Computed values

Calculations on Ta5Re2Os8Al5 (I4/m) with r²SCAN yield a density of 16.34 g/cm³, an energy above competing phases of 36 meV/atom, a cohesive energy of 7.47 eV/atom and a states at Fermi level of 0.29 per eV per atom.

Calculations on Cr5Ge (No. 166) with r²SCAN yield a density of 6.20 g/cm³, an energy above competing phases of 59 meV/atom, a cohesive energy of 3.50 eV/atom and a states at Fermi level of 0.11 per eV per atom.

With r²SCAN+rVV10, we obtain for K3Mn5Al2Ge2O18 (No. 4) a density of 3.64 g/cm³, an energy above competing phases of 45 meV/atom and a cohesive energy of 5.17 eV/atom.

With r²SCAN, we obtain for VGaSi2 (No. 129) a density of 5.38 g/cm³, an energy above competing phases of 193 meV/atom, a cohesive energy of 4.37 eV/atom and a states at Fermi level of 0.39 per eV per atom.